Sr$_{3}$AgIn in Cmcm | r2SCAN meta-GGA | real permittivity ε′ at 633 nm -6.6 | imaginary part of the dielectric constant at a wavelength of 633 nm 7.1
Sr2Zn2Al in Immm | r2SCAN meta-GGA | real permittivity ε′ at 633 nm -9.4 | imaginary part of the dielectric constant at a wavelength of 633 nm 16
YPd2Ga5 in Immm | r2SCAN meta-GGA | real permittivity ε′ at 633 nm -2.6 | imaginary part of the dielectric constant at a wavelength of 633 nm 29
La$_{3}$Al$_{2}$Ge$_{4}$ in C2/m | r2SCAN meta-GGA | real permittivity ε′ at 633 nm -6.3 | imaginary part of the dielectric constant at a wavelength of 633 nm 14
Tb$_{4}$Ir$_{7}$Ge$_{6}$ in Im$\bar{3}$m | r2SCAN meta-GGA | real permittivity ε′ at 633 nm 22 | imaginary part of the dielectric constant at a wavelength of 633 nm 17
ScZn$_{17}$Al in R3m | r2SCAN meta-GGA | real permittivity ε′ at 633 nm -11 | imaginary part of the dielectric constant at a wavelength of 633 nm 37
Zr$_{5}$Bi in Cmmm | r2SCAN meta-GGA | real permittivity ε′ at 633 nm 2.8 | imaginary part of the dielectric constant at a wavelength of 633 nm 19
Rh7Sb in Fm-3m | r2SCAN meta-GGA | real permittivity ε′ at 633 nm -24 | imaginary part of the dielectric constant at a wavelength of 633 nm 32
Mg$_{2}$InN in Cmcm | r2SCAN meta-GGA | real permittivity ε′ at 633 nm 7.0 | imaginary part of the dielectric constant at a wavelength of 633 nm 13
ordered ZnIn$_{1.5}$Ga$_{4.5}$ in Immm | r2SCAN meta-GGA | real permittivity ε′ at 633 nm -49 | imaginary part of the dielectric constant at a wavelength of 633 nm 31
Sc$_{2}$Rh$_{3}$Sn in P$\bar{3}$m1 | r2SCAN meta-GGA | real permittivity ε′ at 633 nm 0.97 | imaginary part of the dielectric constant at a wavelength of 633 nm 14
BiNiTe in P3m1 | r2SCAN+rVV10 | real permittivity ε′ at 633 nm -0.90 | imaginary part of the dielectric constant at a wavelength of 633 nm 25
Mo2Co3Ga in P63/mmc | r2SCAN meta-GGA | real permittivity ε′ at 633 nm 1.1 | imaginary part of the dielectric constant at a wavelength of 633 nm 30
MgAgSn in I4/mmm | r2SCAN meta-GGA | real permittivity ε′ at 633 nm -26 | imaginary part of the dielectric constant at a wavelength of 633 nm 11
Rh$_{5}$Ga$_{2}$Al in Pbam | r2SCAN meta-GGA | real permittivity ε′ at 633 nm -3.1 | imaginary part of the dielectric constant at a wavelength of 633 nm 29
Nb$_{5}$Zn in Cmmm | r2SCAN meta-GGA | real permittivity ε′ at 633 nm -9.5 | imaginary part of the dielectric constant at a wavelength of 633 nm 29